Calculated properties

At the HSE06 ΔSCF on r²SCAN geometries level, the O vacancy adjacent to Al replacing Y (V<sub>O</sub>–Al<sub>Y</sub>) in cubic Y<sub>2</sub>O<sub>3</sub> (charge -2, on the Y site with 6 O at 2.25 to 2.33 Å, atom: O with 1 Al at 1.83 Å and 3 Y at 2.28 to 2.39 Å, 1.8 Å from the defect) (remark: such values missed their lab check) shows an O 1s core-electron binding energy shift (ΔCEBE) relative to the pristine lattice of -0.35 eV.
According to DD-RSH-CAM, Fe replacing Ge (Fe<sub>Ge</sub>) in tetragonal GeO<sub>2</sub> has a d<sub>min</sub>(Fe–O), q = +1 of 1.89 angstrom, a Fe off-site displacement, q = +1 of 0.00 angstrom, a d<sub>min</sub>(Fe–O), q = 0 of 1.89 angstrom, a Fe off-site displacement, q = 0 of 0.00 angstrom, a d<sub>min</sub>(Fe–O), q = -1 of 1.97 angstrom and a Fe off-site displacement, q = -1 of 0.00 angstrom.
At the DD-r²SCAN + one-dimensional multiphonon theory with HSE06 coupling level, the Ga vacancy adjacent to S replacing N (V<sub>Ga</sub>–S<sub>N</sub>) in wurtzite GaN (space group P6<sub>3</sub>mc, No. 186) (net spin 3 μB at charge +1 and 2 μB at charge 0, in a metastable form at charge 0) (remark: the spin is unsure; from an extrapolated curve; other routes probably dominate; such values missed their lab check badly, and real capture can be far faster) shows a direct nonradiative multiphonon electron capture cross section at T = 300 K, initial charge state +1 of 1.2e-24 cm².
At the ωB97M-V/SMD//B3LYP-D4 level, the second transition state in the aqueous oxidation of the Si-Ge bond of Si(GeH3)(OH)2-GeH3 (a cluster model of SiGe) by H2O2 (2 further explicit waters, etchant at 1 mol/L, multistep oxidation; at this point: Ge-O forms, Si-Ge breaks, O-O breaks and H transfer) shows a Si-Ge Wiberg bond order (bond to the leaving group) of 0.67, an IAO charge on the central Si atom of 1.26 e and a leaving-germanium IAO charge of 0.12 e.
At the DD-PBE0 on HSE06 geometries level, Rh on Zr's site in monoclinic ZrO2 (space group P21/c) (charge +2, spin 3/2, about C1 symmetry, nucleus: O with 3 Zr at 2.18 to 2.25 Å and 1 O at 2.49 Å, 2.87 Å from the atom with the most spin) (remark: a lower, rearranged state exists) shows a Fermi contact hyperfine coupling a<sub>iso</sub> of ¹⁷O of -14.7 MHz, an anisotropic ¹⁷O hyperfine coupling constant b (A∥ = a + 2b) of -39.6 MHz, an oxygen-17 quadrupole coupling constant (QCC) of -12.7 MHz and a spin density integrated over the atom's Voronoi cell of 0.774 electrons.
According to RPBE//r²SCAN+rVV10, the reaction Al* + CH3OH(g) → Al(OCH3)* + H* (on O) at a top Al atom (originally bonded to 3 O) on bare amorphous Al2O3 (1.11 nm² cell) (remark: not checked against measurements; one patch of a glass that a learned potential made) has a reaction energy of the ligand uptake step of -1.20 eV.
According to r²SCAN+rVV10, the reaction H* → H(g) (desorption of a radical) at a surface In atom at the trench's edge on otherwise bare β2(2×4)-reconstructed InAs(001) surface (a neighbouring As bears nothing, 2.96 nm² cell) (remark: not checked against measurements) has an energy of desorption of 1.61 eV.
At the HSE06 on r²SCAN geometries level, an O atom (bonded to 1 Ga and 2 Zn; 3.28 Å from the defect) at an O vacancy holding one H (charge -1; as H on metal; the missing O was bonded to 3 Ga; nearest metals Ga at 1.5 Å, Ga at 1.9 Å, Ga at 2.0 Å, Zn at 2.5 Å and Zn at 3.4 Å) in Ga-Zn-O in the amorphous phase (Ga:Zn at. ratio 1:2) (remark: such values missed their lab check; a learned potential made the glass; it may ionize in a larger cell; metals trap two of the electrons, and in HSE06 such forms are almost never as stable as charge +1) shows a ¹⁷O NMR quadrupolar coupling parameter C_Q of 5.76 MHz.
At the HSE level, an O vacancy near the interface of amorphous SiO2 on β-Ga2O3(010) (2.4 Å into the β-Ga2O3 from interface 1, at a site bonded to 4 Ga) (remark: one site in one model; a metastable level; this method missed its lab check) shows an E<sub>t</sub> − E<sub>v</sub> (+1/0), a-SiO<sub>2</sub> of 3.43 eV and a thermodynamic transition level (+1/0), energy below the conduction band minimum of amorphous SiO<sub>2</sub> of 4.05 eV.
According to HSE06-D3(BJ)//r²SCAN+rVV10, the reaction Si-H* + AlMe3 → Si-Me* + AlHMe2 (ligand's swap with surface hydrogen) on H:Si(100)-2×1 with both atoms of every dimer singly terminated (1.18 nm² cell) (remark: not checked against measurements) has an E<sub>ads</sub> before reaction (negative = bound) of -0.61 eV, a reaction energy with reactants and products at infinite separation of 0.02 eV, an overall reaction energy at the most favourable site found (isolated reactants → isolated products) of -0.04 eV, a reaction energy from isolated reactants to adsorbed products (before desorption) of -0.68 eV and a desorption energy of the gaseous byproduct of 0.71 eV.
According to HISS + transition-state theory with a kT/h prefactor, an As DB (AsGaIn back-bonded) near Al<sub>2</sub>O<sub>3</sub>/In<sub>0.5</sub>Ga<sub>0.5</sub>As(001) with As termination (1.4 Å into the In0.5Ga0.5As from interface 2, the lower As-terminated (001) face of In0.5Ga0.5As against Al2O3, total charge 0, reaction: As-H + H′2 → As-H′ + HH′) (remark: one path at one site in one model; an end point may not be fully relaxed; more than one step, with one saddle converged; not checked against measurements) has a log10(k<sub>reverse</sub> [s⁻¹]) at 125 °C, incl. ZPE of 0.9 and a log10(k<sub>reverse</sub> [s⁻¹]) at 400 °C, incl. ZPE of 6.1.
At the r²SCAN level, F on O's site next to interstitial H in ZrSiO4 (space group I41/amd) (charge 0, atom: Si with 1 H at 1.45 Å, 3 O at 1.64 to 1.65 Å and 1 F at 2.12 Å, 1.5 Å from the defect) shows a net Bader charge on Si in the ground state of 3.08 e and a shift in the QTAIM atomic charge of Si from its value in the defect-free crystal of -0.11 e.